DFT results

Task: estimate the r2SCAN-D4/SMD//B3LYP-D4 result for the aqueous cleavage of the Si-C bond of Si(OH)2F-CH2SiH3 (a cluster model of SiC or SiCO) by HF2⁻ (3 further explicit waters, etchant at 1 mol/L, associative path) (remark: this method missed its lab check).
Answer: G_rel of the reactant complex (RC) at 25 °C, with the infinitely separated reactants set to zero 2.7 kJ/mol, relative Gibbs energy of TS1 (Si-F bond forming and H transfer, 25 °C, separated reactants taken as zero) 60.0 kJ/mol, Gibbs energy of the addition intermediate at 25 °C measured from the isolated reactants 15.3 kJ/mol, Gibbs free energy of TS2 (Si–C bond cleavage with H transfer) relative to the separated reactants at 25 °C 121.5 kJ/mol and G(product complex) − G(separated reactants) at 25 °C -97.0 kJ/mol

Task: estimate the LC-ωPBE-D3(BJ)/SMD//B3LYP-D4 result for the aqueous-phase oxidation of Ga(OH)2(H2O)-AsH2 (a model cluster for GaAs) with H2O2 at the Ga-As bond (1 further explicit water, etchant at 1 mol/L, multistep oxidation) (remark: this method missed its lab check; includes the metal's uptake of water; the metal may hold too few waters).
Answer: G_rel of the reactant complex (RC) at 25 °C, with the infinitely separated reactants set to zero 9.0 kJ/mol, Gibbs energy of the first transition state relative to the separated reactants (As-O forms, O-O breaks and 2 H transfers, 25 °C) 133.9 kJ/mol, Gibbs energy of the intermediate relative to the separated reactants (with the bond whole and no new group other than water on the metal after the oxidant has split, 25 °C) -286.7 kJ/mol and G(product complex) − G(separated reactants) at 25 °C -309.8 kJ/mol

Q: What does PBE0-D3(BJ)/SMD//B3LYP-D4 give for the reaction of HF with the tin silicate model compound Sn(OH)3-OSi(OH)3 to break the Sn–O bond under aqueous conditions (3 further explicit waters, etchant at 1 mol/L, a path on which the metal first binds the new group) (remark: this method missed its lab check; includes the metal's uptake of water; the metal may hold too few waters; forms with a further bridge, which can be much lower, were left out)?
A: The G_rel of the reactant complex (RC) at 25 °C, with the infinitely separated reactants set to zero is -37.8 kJ/mol, the free energy of TS1 with respect to the isolated reactants at 25 °C (Sn–F formation with 2 H transfers) is 5.8 kJ/mol, the relative free energy of the pre-cleavage intermediate carrying a new non-aqua ligand on the metal (25 °C, sum of isolated reactants set to zero) is -31.7 kJ/mol, the ΔG_TS2 relative to the free reactants (Sn-O breaking, T = 25 °C) is -15.9 kJ/mol and the G(product complex) − G(separated reactants) at 25 °C is -42.0 kJ/mol.

Task: estimate the ωB97M-V/C-PCM//B3LYP-D4 result for the aqueous cleavage of the Si-O bond of SiF2-O in the ring SiF2O(SiH2O)3 (a cluster model of SiO2) by water (helped by H3PO4) (3 further explicit waters, etchant at 1 mol/L, associative path) (remark: this method missed its lab check).
Answer: G_rel of the reactant complex (RC) at 25 °C, with the infinitely separated reactants set to zero 26.7 kJ/mol, Gibbs free energy of the first transition state (Si-O bond formation) relative to the separated reactants at 25 °C 54.1 kJ/mol, ΔG for forming the first intermediate, an adduct, from the separate reactants at 25 °C 35.5 kJ/mol, ΔG(TS2, 2 H transfers) vs. separated reactants at 25 °C 57.0 kJ/mol, second-intermediate free energy referenced to the free reactants (adduct, 25 °C) 45.0 kJ/mol and Gibbs free energy of the third transition state (Si–O cleavage with 2 H transfers) relative to the separated reactants at 25 °C 56.0 kJ/mol

Q: What does r2SCAN-D4/SMD//B3LYP-D4 give for the aqueous cleavage of the Si-C bond of SiF-CH2 at a corner of the cage Si4(CH2)6, whose other corners bear H (a cluster model of SiC) by HF2⁻ (3 further explicit waters, etchant at 1 mol/L, associative path) (remark: this method missed its lab check)?
A: The G_rel of the reactant complex (RC) at 25 °C, with the infinitely separated reactants set to zero is 27.8 kJ/mol, the Gibbs free energy of the first transition state (Si-F bond formation) relative to the separated reactants at 25 °C is 99.7 kJ/mol, the Gibbs energy of the addition intermediate at 25 °C measured from the isolated reactants is 95.5 kJ/mol, the Gibbs free energy of TS2 (Si–C bond cleavage with H transfer) relative to the separated reactants at 25 °C is 149.6 kJ/mol and the G(product complex) − G(separated reactants) at 25 °C is -43.3 kJ/mol.

Q: What does LC-ωPBE-D3(BJ)/SMD//B3LYP-D4 give for the aqueous scission of the yttrium–oxygen bond in Y(OH)F(H2O)-OY(OH)2(H2O) (a molecular model for Y2O3) by HF in the presence of H3O⁺ (3 further explicit waters, etchant at 1 mol/L, its parts already together, a path on which the metal first binds the new group) (remark: this method missed its lab check; includes the metal's uptake of water; the metal may hold too few waters; forms with a further bridge, which can be much lower, were left out)?
A: The G_rel of the reactant complex (RC) at 25 °C, with the infinitely separated reactants set to zero is -172.2 kJ/mol, the Gibbs free energy of the first transition state (Y-F bond formation) relative to the separated reactants at 25 °C is -166.8 kJ/mol, the relative free energy of the pre-cleavage intermediate carrying a new non-aqua ligand on the metal (25 °C, sum of isolated reactants set to zero) is -221.9 kJ/mol and the G(product complex) − G(separated reactants) at 25 °C is -173.8 kJ/mol.

Task: estimate the ωB97M-V/SMD//B3LYP-D4 result for H3PO4-mediated Si–N bond cleavage in the Si(NH2)2(OH)-N(SiH3)2 cluster model of SiN_x in water (3 further explicit waters, etchant at 1 mol/L, associative path) (remark: this method missed its lab check).
Answer: G_rel of the reactant complex (RC) at 25 °C, with the infinitely separated reactants set to zero -0.6 kJ/mol, Gibbs free energy of the first transition state (Si-O bond formation) relative to the separated reactants at 25 °C 2.2 kJ/mol, ΔG for forming the first intermediate, an adduct, from the separate reactants at 25 °C -22.1 kJ/mol, TS2 free energy referenced to the free reactants (H-transfer step, T = 25 °C) 9.9 kJ/mol, second-intermediate free energy referenced to the free reactants (adduct, 25 °C) -12.6 kJ/mol and G_rel of the 3rd TS (Si-N bond-breaking step, T = 25 °C, zero at isolated reactants) -7.1 kJ/mol

Task: estimate the PBE0-D3(BJ)/SMD//B3LYP-D4 result for the aqueous cleavage of the Ge-Ge bond of Ge(SiH3)2(OH)-GeH3 (a cluster model of SiGe) by F⁻ (3 further explicit waters, etchant at 1 mol/L, direct path with no adduct) (remark: this method missed its lab check).
Answer: G_rel of the reactant complex (RC) at 25 °C, with the infinitely separated reactants set to zero 24.1 kJ/mol, free energy at 25 °C of the bond-cleaved intermediate with a new group on the centre, relative to the isolated reactants 115.4 kJ/mol, TS2 free energy referenced to the free reactants (H-transfer step, T = 25 °C) 130.8 kJ/mol and G(product complex) − G(separated reactants) at 25 °C 57.9 kJ/mol

Task: estimate the ωB97M-V/SMD//B3LYP-D4 result for the cleavage of the Ge–Si bond by HF in water for the GeH(GeH3)(SiH3)-SiH3 cluster model of SiGe (3 further explicit waters, etchant at 1 mol/L, direct path with no adduct) (remark: this method missed its lab check).
Answer: G_rel of the reactant complex (RC) at 25 °C, with the infinitely separated reactants set to zero 29.7 kJ/mol, free energy of activation for Ge–F bond formation with Ge–Si bond cleavage and 3 hydrogen transfers at 25 °C, measured from the isolated reactants 178.9 kJ/mol and G(product complex) − G(separated reactants) at 25 °C 28.0 kJ/mol

Task: estimate the r2SCAN-D4/SMD//B3LYP-D4 result for the aqueous cleavage of the Si-O bond of Si(OH)F2-OSiH3 (a cluster model of SiO2) by water (helped by H3PO4) (3 further explicit waters, etchant at 1 mol/L, associative path) (remark: this method missed its lab check).
Answer: G_rel of the reactant complex (RC) at 25 °C, with the infinitely separated reactants set to zero 7.9 kJ/mol, Gibbs free energy of the first transition state (Si-O bond formation) relative to the separated reactants at 25 °C 36.5 kJ/mol, ΔG for forming the first intermediate, an adduct, from the separate reactants at 25 °C 30.2 kJ/mol, TS2 free energy referenced to the free reactants (H-transfer step, T = 25 °C) 28.0 kJ/mol, second-intermediate free energy referenced to the free reactants (adduct, 25 °C) 28.9 kJ/mol and ΔG(separated reactants → adduct IM3) at 25 °C 33.5 kJ/mol

Q: What does ωB97M-V/SMD//B3LYP-D4 give for the aqueous cleavage of the Si-C bond of Si(OH)3-CH=CH2 (a cluster model of a low-k film, as made or after a plasma) by water (3 further explicit waters, in pure water, direct path with no adduct) (remark: this method missed its lab check)?
A: The G_rel of the reactant complex (RC) at 25 °C, with the infinitely separated reactants set to zero is 14.6 kJ/mol, the Gibbs energy of the transition state relative to the separated reactants (Si-O forms, Si-C breaks and 4 H transfers, 25 °C) is 166.1 kJ/mol and the G(product complex) − G(separated reactants) at 25 °C is -77.1 kJ/mol.

Task: estimate the PBE0-D3(BJ)/SMD//B3LYP-D4 result for the aqueous cleavage of the Si-N bond of Si(NHSiH3)3-NH2 (a cluster model of silicon nitride) by water (helped by NH4⁺) (3 further explicit waters, etchant at 1 mol/L, associative path) (remark: this method missed its lab check).
Answer: G_rel of the reactant complex (RC) at 25 °C, with the infinitely separated reactants set to zero 13.3 kJ/mol, Gibbs energy of the addition intermediate at 25 °C measured from the isolated reactants 5.6 kJ/mol, ΔG_TS2 relative to the free reactants (Si-N breaking, T = 25 °C) 10.2 kJ/mol and G(product complex) − G(separated reactants) at 25 °C -38.2 kJ/mol